CrFeNi₂ (P4/mmm) by DFT-r2SCAN => Cr 3d PDOS at EF (states/eV/Cr atom) 0.29, Fe 3d PDOS at EF (states/eV/Fe atom) 0.89, Ni 3d PDOS at EF (states/eV/Ni atom) 0.29